Task: estimate the rev-vdW-DF2 result for the reaction Ir(CH2CHCHCH2)(Cp)* → Ir(Cp)* + CH2CHCHCH2* on Ir(211) precovered with 5.5 H per nm² (1.82 nm² cell).
Answer: Ir-C distance in the transition state (breaking bond) 2.48 Å, magnitude of the transition state's imaginary frequency (rigid slab) 99 cm-1, net Bader charge on the adsorbate in the transition state 0.27 e and zero-point correction to the forward barrier -0.03 eV